crystal & symmetry & case & theory & remark & result \\
\hline
Ni2Ta4S7O5 & Amm2 & - & r²SCAN & - & magnetic moment per atom 0.06 μB/atom \\
Hf₄Fe & I4/m, tetragonal & external pressure of 6 GPa & r²SCAN & - & mean atomic volume 18.7 A^3/atom \\
SnBeSeTe & P6₃mc, hexagonal & - & rVV10 & - & E_form -0.28 eV/atom \\
Sr2Si2AsP3 & C2 & - & r²SCAN & - & D_calc 3.509 g/cc; average nearest-neighbor distance 2.458 Å; a 10.41 Å; length of lattice vector b 6.887 Å; c 6.930 Å; β (conventional cell) 130.5 degrees \\
Ti2Pt2GeSi & R3m & -3% biaxial strain in the (0001) plane & GGA-PBEsol & - & ΔE vs. the undeformed cell 31.65 meV per atom; average of the two in-plane principal stresses (tension taken as positive) -10.18 GPa \\
GaPSSe₃ & P1, triclinic & lattice parameters set to GaAsSSe₃ values & PBE0 & without LO-TO splitting & maximum zone-center phonon frequency (no LO-TO splitting) 516 1/cm \\
BeZnCdS₂Se & P2₁, monoclinic & - & r²SCAN & - & computed band gap 2.63 eV \\
Cs2Ag2HfSe3S & P1 & - & EV93 & - & computed band gap 2.40 eV \\
Hg₂Mg₂STe₂Se & Amm2, orthorhombic & - & HSE & - & mean atomic volume 30.0 A^3/atom \\
Hg₂Zn₃S₃Se₂ & R3m, rhombohedral & - & Stillinger-Weber (force field) & - & minimum optical phonon frequency ω_min at the Γ point (imaginary modes negative) 32.17 1/cm \\
FrRbAg₂Te₂ & P3̄m1, trigonal & external pressure of 1.5 GPa & TPSS & - & mean atomic volume 35.0 A^3/atom \\
ordered In₀.₅Al₀.₅P & C2/m, monoclinic & - & GGA-PBEsol & - & a 6.477 Å; length of lattice vector b 3.721 Å; c 6.387 Å; D_calc 4.668 g/cc; average nearest-neighbor distance 2.577 Å; mean separation ⟨d⟩ between aluminum and its 6 closest neighbors 2.532 Å \\
Zr3NiN & Cmcm & - & PET-OMAD-S (machine-learned potential) & - & Debye temperature derived from elastic moduli 394.0 K \\
NaAlSnTe₂Se₂ & C2, monoclinic & - & SCAN & - & mixing energy relative to NaAlSnSe₄ and NaAlSnTe₄ in the I4̄ structure -0.994 meV per atom \\
CaZn4O5 & C2/m & - & GGA-PBEsol & - & m_e* 0.22 m_e \\
AgSeO₃ & P2₁/m, monoclinic & (001) biaxial strain, ε = +1.5% & HSE & - & computed band gap 2.31 eV \\